First-principles data

[HSE06] trigonal La₄Sc₂O₉ (lanthanum scandium oxide) in P3m1 (remark: doubtful: it includes the strain energy of another functional's geometry): ΔEf = -3.44 eV/atom
[TM] rhombohedral intermetallic V₄Mo in R-3m, at 16 GPa: average volume per atom = 12.9 Å³ per atom
[MEAM (force field)] Cu3Au-type Ni₃Pt, ε_biax = +2% in the (110) plane: average volume per atom = 12.3 Å³ per atom
[LDA] orthorhombic intermetallic Zr₂Zn₂AlIn₃ in Fmmm (remark: doubtful: it includes the strain energy of another functional's geometry): ΔEf = -0.36 eV/atom
[TPSS] PbO in Imm2, +1.6% biaxial strain in the (001) plane: energy difference ΔE with respect to the unstrained lattice = 2.232 meV atom⁻¹, average in-plane stress (tensile positive) = 1.082 GPa
[TM] tetragonal intermetallic Zr₄FeCo in I422: calculated band gap = 0.00 eV
[GAM] tetragonal HfTiSi (hafnium titanium silicide) in I4/mmm: average volume per atom = 16.2 Å³ per atom
[PBEsol] rhombohedral intermetallic MoAu₄ in R-3m (remark: without LO-TO splitting): highest optical phonon frequency at Γ = 201 1/cm
[r2SCAN] triclinic Zn₂GaSbSO₅ in P1 (remark: doubtful): mean electronic dielectric constant ε∞ = 5.184, direction-averaged n(0) = 2.277
[LDA] cubic NbFeCoSi (niobium iron cobalt silicide) in F-43m: density of states N(E) averaged over approximately EF ± 0.2 eV = 0.390 states/eV per atom, average vF = 2.417 10⁵ m/s, spin polarisation near the Fermi level = 70.88 %, largest single-site spin moment (m_max) = 1.027 μB
[SevenNet-l3i5 (machine-learned potential)] orthorhombic InPO₄ in Cmmm, +3.6% [010]/[100] shear strain (remark: without LO-TO splitting): highest optical phonon frequency at Γ = 796 1/cm
[r2SCAN] TiSiC2 in P3m1, at 3 GPa: ΔV/V = -1.578 %
[r²SCAN+D3(BJ)] delta-GaSe in P63mc, -1% uniaxial strain along [11-20]: lowest optical phonon frequency at Γ (imaginary shown as negative) = 12.26 1/cm
[r2SCAN] tetragonal intermetallic HfTiMoPd in P4mm: ΔEf = -0.44 eV/atom
[PBEsol] cubic intermetallic Ba₂SrMg in F-43m: lowest optical phonon frequency at Γ (imaginary shown as negative) = 68.81 1/cm
[PET-OMat-S (machine-learned potential)] hexagonal intermetallic HfZrAl in P6₃/mmc: lowest optical phonon frequency at Γ (imaginary shown as negative) = 55.20 1/cm
[Stillinger-Weber (force field)] tetragonal ordered ZnS₀.₅Se₀.₅ in I-42d: Γ-point frequency of the computational cell's topmost phonon branch = 444.2 1/cm
[LDA] monoclinic Ca₂Bi₂O₇ (calcium bismuth oxide) in C2/m (remark: doubtful: it includes the strain energy of another functional's geometry): ΔEf = -1.88 eV/atom
[SevenNet-0 (machine-learned potential)] tetragonal intermetallic NbRh₃In₂ in P4/mmm (remark: doubtful: it relaxed to a cell whose proportions differ from the given one's by over 8%): average volume per atom = 16.9 Å³ per atom
[MS0] tetragonal YZrGe (yttrium zirconium germanide) in P4/nmm: ΔEf = -0.78 eV/atom
[PBEsol] CsRbWF6 in P3m1: θD from elastic constants = 174.9 K
[optB88-vdW] LaIr2B2N in I4/mmm, +1.6% uniaxial strain along [001]: average volume per atom = 13.2 Å³ per atom
[r²SCAN+D3(BJ)] monoclinic P₂S₃ in P2₁/c, using the As₂S₃ cell parameters: lowest optical phonon frequency at Γ (imaginary shown as negative) = 26.55 1/cm
[PBEsol] PbSi7 in P3m1 (remark: doubtful: two programs disagree under PBEsol; metallic, and in good metals electrons carry most of the heat; the lattice part leaves out scattering by electrons, so may be too high): Tr(κL)/3 at 300 K = 13.84 W/m·K, lattice thermal conductivity κ⊥ (normal to c) at 300 K = 19.69 W/m·K, mean phonon thermal conductivity κph at 300 K, excluding phonon-isotope scattering = 14.31 W/m·K
[PBEsol] Ca2Mg4SSe5 in P-1: longitudinal sound speed in the polycrystalline material = 5.376 km/s, aggregate shear-wave velocity VS = 3.167 km/s, θD from elastic constants = 375.8 K
[HSE06] tetragonal RbKZnO₂ (rubidium potassium zinc oxide) in I4mm: calculated band gap = 3.33 eV
[HSE06] HgP2 in P63/mmc (remark: doubtful: it relaxed to a cell whose proportions differ from the given one's by over 8%): average volume per atom = 24.2 Å³ per atom
[r2SCAN] tetragonal GaAl₂N₃ (gallium aluminum nitride) in I-4m2, uniaxial [001] strain of -1.5%: average volume per atom = 10.7 Å³ per atom
[PET-OMAD-S (machine-learned potential)] rhombohedral Mo₂TiSi₂C₅ in R3m, ε_biax = -1% in the (0001) plane: lowest optical phonon frequency at Γ (imaginary shown as negative) = -35.84 1/cm
[PBEsol] In4GaAsSb4 in Imm2, -1.2% biaxial strain in the (001) plane: energy difference ΔE with respect to the unstrained lattice = 1.919 meV atom⁻¹, average in-plane stress (tensile positive) = -0.810 GPa
[PBEsol] trigonal KGeP in P3m1: θD from elastic constants = 308.5 K
[HSE06+D3(BJ)] triclinic AlSeCl₇ in P1, at 2 GPa: calculated lowest direct bandgap = 4.147 eV